First-principles data

monoclinic PdPt2Br6 (space group C2/c, monoclinic); r²SCAN+rVV10; mean Bader basin volume (Pd) 21.2 Å³; mean Bader basin volume (Pt) 22.9 Å³; mean Bader basin volume (Br) 29.5 Å³
monoclinic BaAg2GeSeS3 (space group Cm, monoclinic); r²SCAN+rVV10; mean Bader basin volume (Ag) 22.1 Å³; mean Bader basin volume (Ba) 26.2 Å³; mean Bader basin volume (Ge) 13.0 Å³; mean Bader basin volume (Se) 29.2 Å³; mean Bader basin volume (S) 26.4 Å³